First-principles data

We ran r²SCAN on orthorhombic Sr₃Rh₂Zn₉ (Immm) and found that its formation energy is -0.30 eV per atom.

When monoclinic Ca₃(AsO₄)₂ (C2/m) is calculated with r²SCAN, the calculated least direct gap is 4.40 eV.